With r2SCAN shifted to the HSE06 gap, we obtain for La2BaF8 in C2/m a refractive index at 589 nm (nearly perpendicular to the bc plane) of 1.57, a refractive index at 589 nm (along b) of 1.59 and a refractive index at 589 nm (at 8° from c) of 1.59.